{"formula": "α-cristobalite SiO2(101) with 4.9 single silanols per nm²", "case": "reaction O-Hf(NEtMe)3* + H2Se → O-Hf(NEtMe)2(SeH)* + HNEtMe (co-reactant's ligand exchange; following O-H* + Hf(NEtMe)4 → O-Hf(NEtMe)3* + HNEtMe; the grafted Hf is bonded to one O and one OH of the surface), 1.63 nm² cell", "xc": "HSE06-D3(BJ)//r²SCAN+rVV10", "remark": "r2SCAN+rVV10 missed its lab check on barriers; a lower path may exist; other bonds change too", "reverse barrier from the adsorbed products [eV]": 0.76}
{"formula": "gaseous trimethoxyphosphine (P(OMe)3)", "case": "P atom (bonded to 3 O), free molecule", "xc": "RPBE ΔSCF on r²SCAN+rVV10 geometries", "P 2p3/2 core ionization energy (vacuum-level reference, calibrated using one measured peak) [eV]": 138.02, "P 2p3/2 core-level shift with respect to P bound to 3 H atoms in gaseous PH3 [eV]": 0.98}
{"formula": "Nb4CuSi", "sg": "P4/mcc", "case": "r2SCAN structure", "xc": "HSE06 + Boltzmann transport with a constant mean free path", "remark": "not checked against measurements", "transverse orbital magnetoresistance ratio averaged over three axes for field times mean free path of 100 T nm [%]": 3.1, "transverse orbital magnetoresistance ratio averaged over three axes for field times mean free path of 1000 T nm [%]": 56, "orbital contribution to the longitudinal magnetoresistance at Bλ = 100 T nm, averaged over x, y and z [%]": 1.1, "orbital contribution to the longitudinal magnetoresistance at Bλ = 1000 T nm, averaged over x, y and z [%]": 18}
{"formula": "AlN (aluminium nitride)", "sg": "P63mc, #186", "case": "B4 phase, fixed isotropic pressure 4 GPa, tensile axis [0001], all other stresses relaxed, hydrostatic state as the reference for stress and strain", "xc": "PBEsol", "true stress σ at a tensile strain of 1% [GPa]": 3.20, "true stress σ at a tensile strain of 2.5% [GPa]": 8.26, "true stress σ at a tensile strain of 5% [GPa]": 17.0, "true stress σ at a tensile strain of 7.5% [GPa]": 25.6, "true stress σ at a tensile strain of 10% [GPa]": 33.4, "true stress σ at a tensile strain of 12.5% [GPa]": 40.0}
{"formula": "an N dangling bond (backed by two Ga and one Al) near the interface of Al2O3 on Al0.25Ga0.75N(0001)", "case": "1.1 Å into the Al0.25Ga0.75N from interface 2, the N face, (000-1), of Al0.25Ga0.75N against Al2O3, total charge 0, reaction: N• + H2 → N-H + H", "xc": "r²SCAN+rVV10", "remark": "one path at one site in one model; the start was held apart, and is no minimum; not checked against measurements", "EIS relative to neutral DB + H2(g) [eV]": 0.67}
{"formula": "clean Cu(111)", "case": "ordered monolayer of the amine C6H7N (R-NH2 → RNH2*, R = phenyl), areal density 4.55 nm⁻², 2-molecule supercell", "xc": "BEEF-vdW on rev-vdW-DF2 geometries", "remark": "not checked against measurements; not every molecule is bonded to the surface", "average reaction energy per adsorbate (uncoated surface and gas as reference, negative = favourable) [eV]": -0.50}
{"formula": "gas-phase ligand exchange Cu(iPr-amd) + Al(CH3)2Cl → CuCl + Al(iPr-amd)(CH3)2", "case": "iPr-amd: N,N'-diisopropylacetamidinate", "xc": "PW6B95-D3(BJ)//ωB97X-D3(BJ)", "remark": "not checked against measurements", "heat of reaction ΔH at 298 K [kJ mol⁻¹]": -95.8}
{"formula": "O vacancy near the interface of SiO2 deposited on the polar faces of GaN", "case": "2.5 Å inside the a-SiO2 layer, measured from interface 1 with the Ga-face (0001) of GaN, site bonded to 2 Si atoms", "xc": "HSE06", "remark": "one site in one model; a metastable level; a lower state of another sort isn't counted; the defect moves or rebonds away from this site; a charge may be bound only by the small cell; this method missed its lab check", "+2/+1 trap level above the GaN valence band edge [eV]": 2.52, "E_CBM(GaN) − ε(+2/+1) [eV]": 0.69, "+2/+1 trap level above the valence band edge of amorphous SiO2 [eV]": 3.57, "Ec − E(+2/+1), amorphous SiO2 [eV]": 3.90}
{"formula": "an isolated pair of neutral Mo and Ru atoms", "case": "lowest electronic state found", "xc": "scalar-relativistic r²SCAN", "ΔE from the lowest to the next-lowest electronic configuration found at R = 1.4 Å [eV]": 0.29, "ΔE from the lowest to the next-lowest electronic configuration found at R = 1.5 Å [eV]": 0.53, "ΔE from the lowest to the next-lowest electronic configuration found at R = 1.6 Å [eV]": 0.66, "ΔE from the lowest to the next-lowest electronic configuration found at R = 1.8 Å [eV]": 0.65, "ΔE from the lowest to the next-lowest electronic configuration found at R = 2 Å [eV]": 0.56}
{"formula": "gas-phase reaction GaH2(NEt2) → GaH2(NHEt) + C2H4", "xc": "transition-state theory on ωB97M(2)//ωB97M-V", "remark": "not checked against measurements", "log10 of the high-pressure-limit unimolecular rate constant k∞ in s⁻¹ at 200 °C": -19.7, "log10 of the high-pressure-limit unimolecular rate constant k∞ in s⁻¹ at 300 °C": -13.9, "log10 of the high-pressure-limit unimolecular rate constant k∞ in s⁻¹ at 400 °C": -9.7}
{"formula": "monoclinic HfO2", "sg": "P21/c", "case": "Si on Hf's site next to interstitial N, in its lowest form at each charge", "xc": "r2SCAN", "remark": "not checked against measurements", "(2+/1+) charge transition level above the VBM [eV]": 1.50, "pressure derivative of the (+2/+1) level position above the valence-band maximum [meV/GPa]": 6, "pressure coefficient of EC − ε(+2/+1) [meV/GPa]": -1}
{"formula": "gas-phase dissociation GeH3(tBu)⁺ → GeH2(tBu) + H⁺", "xc": "ωB97M-V//ωB97X-D3(BJ)", "remark": "not checked against measurements", "fragmentation energy at 0 K [eV]": 8.35}
{"formula": "initially bare Si(100), with buckled dimers (p(2×2)), after adsorbing 16.9 F per nm²", "case": "removal of one surface atom as SiF4(g), 1.18 nm² cell", "xc": "r²SCAN+rVV10", "remark": "not checked against measurements; a rebuilt layer, which a real surface needn't reach; an upper bound", "minimum removal energy over the sites sampled, any ligands coming from the surface [eV]": 1.78}
{"formula": "an extra Cu atom in amorphous Si4O5N2", "case": "mean over cells' lowest sites", "xc": "HSE06 on r²SCAN geometries", "remark": "not checked against measurements; a learned potential made the glass; a charge between them is left out, as it didn't stay on the guest", "(1+/1-) charge transition level above the VBM [eV]": 3.26}
{"formula": "orthorhombic Pca2₁ ZrO2 with Ce on 12.5% of cation sites, the dopants ordered in consecutive neighbouring cation planes perpendicular to the polar phase's a axis", "case": "shift-across path via Pbcm (O crosses the cation planes), homogeneous reversal, Zr28Ce4O64 cell, zero stress", "xc": "r2SCAN", "remark": "the same calculation in r2SCAN+rVV10 missed its lab check; real films switch at far lower fields", "Ec (intrinsic, max. path slope, forward) [MV/cm]": 13.2, "intrinsic coercive field from max. dE/dP along the path, backward switching [MV/cm]": 13.2}
{"formula": "Ti2N (dititanium nitride)", "sg": "P42/mnm, #136", "case": "Si diffusing by the vacancy mechanism, replacing titanium, with a titanium-site vacancy as its partner", "xc": "r2SCAN", "remark": "this method missed its lab check", "extrinsic diffusion activation energy (fixed vacancy concentration) [eV]": 1.73}
{"formula": "the reaction cyclo[CH(CH2CH3)CH2CH2CH2CH2]* → cyclo[C(CH2CH3)CH2CH2CH2CH2]* + H* on Mo(110)", "xc": "harmonic transition-state theory on optB88-vdW//rev-vdW-DF2", "remark": "the same calculation in rev-vdW-DF2 missed its lab check on barriers", "log10 of the forward rate coefficient in s⁻¹ at 200 °C": 3.8, "log10 of the forward rate coefficient in s⁻¹ at 300 °C": 5.2, "log10 of the forward rate coefficient in s⁻¹ at 400 °C": 6.2, "log10 of the reverse reaction rate per site in s⁻¹ at unit coverages and 300 °C": 4.4, "log₁₀ of the surface reaction probability per collision from the gas phase at 300 °C": -3.8}
{"formula": "InGaZnO4 quenched into the amorphous state at 3 K ps⁻¹", "case": "In atom (neighbours O at 2.07, 2.16, 2.20 and 2.59 Å; nearest metal Zn at 3.30 Å; 2.13 Å from the defect) with the most spin in its sphere at an O vacancy holding two H (charge +1; as H2; the missing O was bonded to 1 In, 1 Ga and 1 Zn; nearest metals In at 2.1 Å, Zn at 2.4 Å, Zn at 2.9 Å, Ga at 3.0 Å and Ga at 3.2 Å)", "xc": "r2SCAN", "remark": "a learned potential made the glass; it may ionize in a larger cell; this form is never the stable one in HSE06", "l = 0 component of the spin population in the atom's PAW augmentation sphere [electrons]": 0.202, "on-site p spin magnetisation within the PAW radius [electrons]": 0.076, "spin-up minus spin-down d occupation in the atom's PAW sphere [electrons]": 0.006}
{"formula": "wurtzite Al0.75Sc0.25N with Mg on 6.25% of the cation sites and compensating vacancies on 2.08% of the N sites", "case": "stress-free, one quasi-random Al33Sc12Mg3N47 cell, single domain", "xc": "r²SCAN+rVV10", "remark": "not checked against measurements", "stiffness matrix element C11 [GPa]": 301, "stiffness matrix element C12 [GPa]": 143, "stiffness matrix element C13 [GPa]": 121, "stiffness matrix element C33 [GPa]": 219, "stiffness matrix element C44 [GPa]": 98}
{"formula": "β-trisilicon tetranitride", "sg": "P63/m, #176", "case": "As dopant on a N site, on N bonded to 3 Si at 1.73 Å on average, magnetization 0 μB per cell at charge +2 and 1 μB per cell at charge +1", "xc": "DD-r²SCAN", "remark": "one charge is never the lowest (negative U); such values missed their lab check", "vertical transition energy for radiative electron capture, initial charge state +2 [eV]": 2.88, "vertical optical ionization energy, electron to the conduction band, initial charge state +1 [eV]": 6.18, "Eem for hole capture at q = +1 (vertical, if radiative) [eV]": 0.77, "vertical photoionization energy for hole emission from charge state +2 [eV]": 4.07}
{"formula": "the intermediate in the aqueous oxidation of the Si-H bond of Si(OH)3-H by H2O2", "case": "3 further explicit waters, etchant at 1 mol/L, multistep oxidation; at this point: adduct", "xc": "B3LYP-D4/C-PCM", "internuclear distance of the scissile Si–H bond to the leaving group [Å]": 1.481}
{"formula": "gas-phase reaction Zr(MeCp)2Me(OMe) + HF → Zr(MeCp)2F(OMe) + CH4", "xc": "transition-state theory on ωB97M(2)//PBE0-D3(BJ)", "remark": "not checked against measurements; the reactants first form a complex; the barrier from the reactants' complex may be much higher", "log10 k_eff (s⁻¹) per molecule at 100 Pa co-reactant pressure and 200 °C": 1.7, "log10 k_eff (s⁻¹) per molecule at 100 Pa co-reactant pressure and 300 °C": 1.8, "log10 k_eff (s⁻¹) per molecule at 100 Pa co-reactant pressure and 400 °C": 1.9}
{"formula": "the gas-phase dissociation PMe2(SMe) → PMe(SMe) + CH3", "xc": "B2GP-PLYP-D3(BJ)//ωB97X-D3(BJ)", "remark": "not checked against measurements", "bond strength (BDE, 0 K) [eV]": 2.80}
{"formula": "pair of neutral N and Ar atoms in vacuum", "case": "positive sign corresponds to δ+ on Ar, lowest electronic state obtained", "xc": "scalar-relativistic r²SCAN", "dipole moment at a separation of 1.4 Å [D]": 3.12, "dipole moment at a separation of 1.5 Å [D]": 3.14, "dipole moment at a separation of 1.6 Å [D]": 3.05, "dipole moment at a separation of 1.8 Å [D]": 2.71, "dipole moment at a separation of 2 Å [D]": 0.95, "dipole moment at a separation of 2.2 Å [D]": 0.62}
{"formula": "amorphous Al2O3 with 7.2 OH per nm²", "case": "reaction InCp → In* + C5H5* (InCp = (cyclopentadienyl)indium), 1.11 nm² cell, gas at 10 Pa", "xc": "transition-state theory on r²SCAN+rVV10", "remark": "this method missed its lab check on sticking probabilities; a higher saddle may lie on the way; one patch of a glass that a learned potential made; other bonds change too; the adsorbed molecule has a nearly broken bond; the slab has a lower form; with estimated vibrations", "log10 of the pre-exponential factor for the reaction from the adsorbed state in s⁻¹ at 250 °C": 13.1, "log10 of the surface reaction rate constant relative to the adsorbed state, k in s⁻¹, T = 250 °C": 5.2}
{"formula": "interstitial chlorine in amorphous indium gallium zinc oxide (In:Ga:Zn = 5:1:3)", "case": "at a site where it rests at charge -1 as a chloride ion, with Cl bonded to In at 2.38 Å, Zn at 2.50 Å, Ga at 2.67 Å, Fermi level at the conduction band minimum, against ½Cl2", "xc": "DD-PBE0", "remark": "a learned potential made the glass; not checked against measurements; one site in one model", "formation energy of the defect in the -1 charge state [eV]": -0.78}
{"formula": "a-In-Zn-O (cation ratio In:Zn = 5:1)", "case": "In atom (neighbours O at 2.05, 2.12, 2.22 and 2.34 Å; nearest metal In at 3.24 Å; 3.77 Å from the defect) with the most spin in its sphere at an O vacancy holding one H (charge 0; as H on metal; the missing O was bonded to 3 In and 1 Zn; nearest metals Zn at 2.1 Å, In at 2.1 Å, In at 2.2 Å, In at 2.4 Å and In at 3.4 Å)", "xc": "LAK on r²SCAN geometries", "remark": "a learned potential made the glass; it may ionize in a larger cell; this form is never the stable one in HSE06", "l = 0 component of the spin population in the atom's PAW augmentation sphere [electrons]": 0.145, "on-site p spin magnetisation within the PAW radius [electrons]": 0.097, "spin-up minus spin-down d occupation in the atom's PAW sphere [electrons]": -0.004}
{"formula": "reaction H2O* + O* → 2 OH* on Mo/Si-terminated tetragonal MoSi2(110)", "xc": "optB88-vdW//rev-vdW-DF2", "remark": "not checked against measurements", "surface reaction energy ΔE, each adsorbate in its own cell [eV]": 0.00}
{"formula": "a-InGaZnO (In:Ga:Zn = 1:1:4)", "case": "O atom (bonded to 2 Ga and 2 Zn at 1.87 to 2.32 Å), quenched structure 4, no defects", "xc": "r²SCAN with semicore states", "remark": "such values missed their lab check; a learned potential made the glass; the sign means little, as η is near 1", "C_Q (e²qQ/h) of ¹⁷O [MHz]": -3.55}
{"formula": "wurtzite AlN with Ca on 8.33% of the cation sites and Zr on 8.33% of the cation sites", "case": "(0001) film at +2% biaxial strain, one quasi-random Al40Ca4Zr4N48 cell, single domain", "xc": "r2SCAN", "remark": "the same calculation in r2SCAN+rVV10 missed its lab check", "piezoelectric strain coefficient d33,f of a clamped thin film, normal to the film plane [pm/V]": 8.84}
{"formula": "amorphous In-Ga-Zn oxide (In:Ga:Zn = 1:1:2)", "case": "In atom (with a share of the trapped electrons; neighbours O at 2.20, 2.21, 2.31, 2.34 and 2.39 Å; nearest metal Zn at 2.95 Å; 2.98 Å from the defect) at interstitial H (charge -1; as a hydroxyl; nearest metals Zn at 2.4 Å, Zn at 2.4 Å, Zn at 2.5 Å, Ga at 2.8 Å and In at 3.0 Å)", "xc": "HSE06 on r²SCAN geometries", "remark": "such values missed their lab check, which had only other elements; a learned potential made the glass; it may ionize in a larger cell; metals trap two of the electrons, and in HSE06 such forms are almost never as stable as charge +1; the sign means little, as η is near 1", "¹¹⁵In quadrupolar coupling constant C_Q [MHz]": -141, "electric-field-gradient (EFG) asymmetry η": 0.88}
{"formula": "perovskite SrTiO3 with 2 Y substituting for Sr and 1 Sr vacancy per 4 formula units", "case": "lowest-energy config. found, stress = 0, SG Pm, pseudocubic a ≤ b ≤ c, single domain, 0 K, const. strain", "xc": "PBEsol", "remark": "the same calculation in r2SCAN+rVV10 missed its lab check; the cell is polar, so this may be a frozen ferroelectric's response; omits the quantum motion that keeps real SrTiO3 non-polar", "dielectric constant along c between fields of ±1 MV/cm": 82.8, "induced polarization along c at 1 MV/cm [μC cm⁻²]": 7.24, "stored energy density ∫E dP from 0 to 1 MV/cm along c [J/cm³]": 3.50}